Mg4Ni2GeO8 [No. 139] was studied in DFT-HSE06, where its magnetic moment equals 0.00 μB/atom.
Within DFT-PBE, rhombohedral perovskite LaNiO3 is found to have a formation energy of -2.14 eV/atom.
LiAlS2 [I-42d] was studied in DFT-HSE06, where its calculated band gap equals 4.55 eV.
KNaPrTaO5 [P4/nmm] was studied in r²SCAN+rVV10 (remark: 4f moments left out), where its magnetic moment equals 0.00 μB/atom.